Calculated properties

Mo2HfSe5Te in Cm, monoclinic by r2SCAN+SOC (remark: doubtful: it includes the strain energy of another functional's geometry) → formation enthalpy -0.81 eV per atom